cesium hexachlorotungstate(V) (space group C2/c) by r²SCAN+U+rVV10 -> effective mass of electrons along the crystallographic a axis 2.6 m₀, electron effective mass along the b axis 4.8 m₀
C6H20Cl2N4O4S (space group C2/c) by r²SCAN+rVV10 shifted to the HSE06 gap -> refractive index at 589 nm at 31° to the c axis 1.57, refractive index at 589 nm for light polarized along b 1.61, index of refraction at 31° to the a-axis for a wavelength of 589 nm 1.62
Ba2InSbSe5 (space group Cmc21) by r²SCAN+rVV10 -> conduction-band effective mass 0.25 m₀
Hf2SnC (space group R3m) by DFT (r2SCAN) -> unscreened Drude plasma frequency ħω_p 5.30 eV, lowest principal unscreened plasma frequency 3.14 eV, position of the lowest plasmon resonance 17.41 eV, percentage of solar radiation absorbed by an opaque slab 46 %, visible light transmission (VLT) through a 10 nm film 28 %, hyperbolic spectral bandwidth Δ(ħω) 0.00 eV
ZnMoPoO6 (space group P21212) by r²SCAN+rVV10 -> effective mass of electrons along the crystallographic a axis 0.97 m₀, electron effective mass along the b axis 1.2 m₀, electron effective mass along [001] 6.2 m₀
ScHf2Ti3 (space group P-62m) by DFT (r2SCAN) -> maximum ρλ over the transport axes 22.3 ×10⁻¹⁶ Ω m², current spin polarization 1 %
Mn7GeN2 (space group P4/mmm) by DFT (r2SCAN) -> Drude plasma energy ħΩ_p 3.39 eV, rms band velocity at the Fermi level 3.40 ×10⁵ m/s, ρλ 15.5 ×10⁻¹⁶ Ω m², ωp,min 3.29 eV, plasma frequency along the direction where it is highest 3.44 eV, ρλ along the most favorable axis 14.4 ×10⁻¹⁶ Ω m²
C10H23NO4 (space group P-1) by r²SCAN + SOC -> spin splitting of the valence band 0.00 meV, spin-splitting parameter α of the valence band 0.00 eV Å, CB spin splitting 0.00 meV, spin-splitting coefficient α for conduction electrons 0.00 eV Å
CaUO2(SeO3)2 (space group P-1) by DFT (r2SCAN) -> calculated band gap 2.19 eV
nickel beryllium silicide (Ni2Be4Si) (space group P63mc) by DFT (r2SCAN) -> enthalpy of formation -0.35 eV per atom
Hf4Ru5Al (space group P4/mmm) by DFT (r2SCAN) -> bulk elastic modulus 211 GPa
La-Cu-In-Sn compound La2Cu3InSn4 (space group P-4m2) by DFT (r2SCAN) -> enthalpy of formation -0.46 eV per atom
Pd-Ag-Bi compound Pd5Ag2Bi2 (space group C2/m) by DFT (r2SCAN) -> Pd–Bi nearest-neighbor distance 2.76 Å, Pd–Ag nearest-neighbor distance 2.77 Å
Li4Ba2GeSi (space group Pmm2) by DFT (r2SCAN) -> absorptive part of the interband relative permittivity at 3 eV 13, absorptive part of the interband relative permittivity at 5 eV 4.2
V-Zn compound VZn (space group P4/mmm) by DFT (r2SCAN) -> orbital-resolved DOS at EF for V 3d (eV⁻¹ per V atom) 0.82, orbital-resolved DOS at EF for Zn 3d (eV⁻¹ per Zn atom) 0.016
Ba2N2Se (space group C2/c) by r²SCAN+rVV10 -> enthalpy of formation -1.37 eV per atom